Computed values

Crystal; Case; Theory; Remark; Reactive adsorption energy E_ads vs. gas-phase adsorbate (more negative = stronger binding) [eV]
XeF2 on NH-terminated TiN(111), with 1 ML NH in the next-layer N sites; coverage 1.08 per nm², reacted: split into Xe (unbound) and 2 × F (on Ti), 2 Xe-F bonds opened; vdW-DF2; "not checked against measurements; an idealized termination"; -6.31
SiH2(NEt2)2 adsorbed on bare Si(100), with buckled dimers (p(2×2)); coverage 0.42 per nm², reacted: split into SiC4H12N (on Si) and C4H10N (on Si), 1 Si-N bond opened; r2SCAN+rVV10; "this method missed its lab check; other products may be lower"; -3.21
SiCl4/In0.5Ga0.5As(110) adsorption system with a bare substrate; coverage 0.69 per nm², reacted: split into SiCl3 (on As) and Cl (on Ga), 1 Si-Cl bond opened; ωB97M-V//r2SCAN+rVV10; "the same calculation in r2SCAN+rVV10 missed its lab check; the alloy is an ordered stand-in; other products may be lower"; -1.48
BuPO3H2 adsorbed on bare β-Mo2N(001); coverage 0.69 per nm², reacted: split into C4H10PO2 (on Mo) and OH (on Mo), 1 P-O bond opened; r2SCAN+rVV10; "this method missed its lab check; the surface is metastable, as it has a lower form; other products may be lower"; -3.19
hexafluoroacetylacetone (enol) adsorbed on bare RuO2(110); coverage 0.85 per nm², reacted: split into C5HO2F6 (on Ru) and H (on O), 1 O-H bond opened; r2SCAN+rVV10; "this method missed its lab check; the slab's magnetism is unchecked; the slab's magnetism is probably much exaggerated; other products may be lower"; -2.92
SiH4/TiC(100) adsorption system with a bare substrate; coverage 0.82 per nm², reacted: split into SiH3 (on C and Ti) and H (on C), 1 Si-H bond opened; r2SCAN+rVV10; "this method missed its lab check; other products may be lower"; -2.08
SiH2I2/Ge(100)-p(2×2), clean surface with buckled dimers; coverage 0.78 per nm², reacted: split into SiH2I (on Ge) and I (on Ge), 1 I-Si bond opened; RPBE-D3//r2SCAN+rVV10; the same calculation in r2SCAN+rVV10 missed its lab check; -1.95
Ta(NMe2)5 adsorbed on Ir(111), with a quarter layer of O in fcc hollows (2×2); coverage 0.98 per nm², reacted: split into TaC10H28N5 (on Ir and O) and 2 × H (on Ir), 3 C-H bonds opened and 1 N-H bond formed; vdW-DF2; "not checked against measurements; other products may be lower"; -1.61
SF4/RuAl(110) adsorption system with a bare substrate; coverage 1.00 per nm², reacted: split into SF (on Ru), F (on Al) and 2 × F (on Al and Ru), 3 S-F bonds opened; vdW-DF2; "the same calculation in r2SCAN+rVV10 missed its lab check; other products may be lower"; -6.76
MoOCl4 adsorbed on bare anatase TiO2(101); coverage 0.86 per nm², reacted: split into MoOCl3 (on O and Ti) and Cl (on Ti), 1 Mo-Cl bond opened; ωB97M-V//r2SCAN+rVV10; "not checked against measurements; other products may be lower"; -1.75
ZnMe2 adsorbed on bare β-Ga2O3(010); coverage 0.73 per nm², reacted: split into ZnCH3 (on O) and CH3 (on Ga), 1 Zn-C bond opened; r2SCAN+rVV10; "not checked against measurements; the surface is metastable, as it has a lower form; other products may be lower"; -3.05
SiCl4 on clean Pt(111); coverage 0.94 per nm², reacted: split into SiCl3 (on Pt) and Cl (on Pt), 1 Si-Cl bond opened; rev-vdW-DF2; "the same calculation in r2SCAN+rVV10 missed its lab check; other products may be lower"; -1.48